ordered Ba0.5Sr0.5O2 in C2/m, no. 12 (P = 12 GPa) was studied in HSE06 hybrid DFT, where its strong-absorption edge at α = 10 × 10⁴ cm⁻¹ equals 7.971 eV, its reflectivity at 589 nm equals 9.615 %, its index of refraction at 589 nm equals 1.899, its 589 nm extinction coefficient equals 0.000, its index of refraction at 193 nm equals 2.101 and its 193 nm extinction coefficient equals 0.048.